| crystal | space group | case | theory | enthalpy of formation [eV/atom] | measured |
|---|---|---|---|---|---|
| orthorhombic SrReCdH$_7$ | Imm2 | - | r²SCAN | -0.21 | - |
| CdSiO3 | R-3 | - | HSE | -2.07 | CdSiO3 (monoclinic, P21/c): formation enthalpy -1189 kJ/mol (298 K) |
| cubic Ni$_3$Ga$_4$Ge$_3$ | Im$\bar{3}$m | - | r²SCAN | -0.10 | - |
| cubic Sc$_3$CBi | Pm$\bar{3}$m | - | r²SCAN | -0.75 | - |
| KPd4P | P4/mmm | - | r²SCAN | -0.26 | - |
| tetragonal CaPb$_5$Sn$_2$ | I4/mmm | - | GGA-PBE | -0.14 | - |
| orthorhombic KBaCu$_4$As$_4$ | Cmmm | - | r²SCAN+rVV10 | -0.45 | - |
| hexagonal Zr$_2$BS | P6$_3$/mmc | - | r²SCAN | -1.39 | - |
| tetragonal Ti$_5$Te$_2$ | I4/mmm | - | r²SCAN+D4 | -0.42 | - |
| trigonal ScHf$_3$Sn$_2$B$_4$ | P3m1 | - | r²SCAN | -0.80 | - |
| monoclinic Ba$_2$PbO$_3$ | Cm | - | r²SCAN+rVV10 | -2.32 | - |
| Mg2Ga2H | Amm2 | - | r²SCAN | -0.03 | - |
| monoclinic Na$_2$Sr$_2$PbO$_5$ | Cm | - | r²SCAN | -2.04 | - |
| cubic barium difluoride | Fm$\bar{3}$m | - | optB86b-vdW | -4.05 | formation enthalpy -287.9 kcal/mol (298 K) |
| orthorhombic V$_2$Mn$_3$Si$_2$ | Immm | spin-unpolarized | r²SCAN | -0.14 | - |
| tetragonal Pt$_3$Be$_4$ | I4/mmm | - | r²SCAN+rVV10 | -0.68 | - |
| LiCrO2 | Fd-3m | - | r²SCAN | -2.43 | - |
| orthorhombic Lu$_2$RuCF$_2$ | Immm | - | r²SCAN | -2.19 | - |
| hexagonal CaPt | P6$_3$/mmc | - | r²SCAN | -0.97 | - |
| ZnAl3HfN5 | P3m1 | - | r²SCAN | -1.43 | - |
| orthorhombic Mn$_4$AlB$_4$ | Immm | - | r²SCAN | -0.40 | - |
| tetragonal Sc$_4$RuCd$_5$ | P4/m | - | r²SCAN | -0.34 | - |
| rhombohedral K$_3$TlF$_4$ | R3m | - | r²SCAN | -2.65 | - |
| trigonal Mo$_3$O$_6$(BO$_3$)$_2$ | P31m | - | r²SCAN | -2.15 | - |